| Formula | Case | Theory | Remark | C 1s binding energy (referenced to the vacuum level of the adsorbate-free surface, calibrated to one measured line) [eV] |
|---|---|---|---|---|
| bare Ge(100), with buckled dimers (p(2×2)) | C atom (bonded to 2 C and N) of intact adsorbed aniline, coverage 0.78 per nm² | r2SCAN ΔSCF on r2SCAN+rVV10 geometries | less sure, as electrons probably drifted into a level that the hole pulls down | 291.14 |